We ran r2SCAN+rVV10//rev-vdW-DF2 on the reaction RuO2* → RuO* + O* on Ru(0001) precovered with 3.9 CO per nm² (1.02 nm² cell) (remark: the same calculation in rev-vdW-DF2 missed its lab check on clean surfaces' barriers; the clean surface was searched harder than the layer) and found that its change in transition-state energy from the clean surface, with both energies relative to the gas is 0.61 eV.

We ran rev-vdW-DF2 on MoF₆(ads) → MoF₅(ads) + F(ads) on Mo(110) at a H precoverage of 5.3 nm⁻² (1.12 nm² cell) (remark: this method missed its lab check on clean surfaces' barriers; DFT didn't follow the whole path; the saddle is mainly another motion than the bond's breaking; the clean surface's value is doubtful; further bonds break past the saddle; it binds differently on the clean surface) and found that its change in transition-state energy from the clean surface, with both energies relative to the gas is -0.21 eV.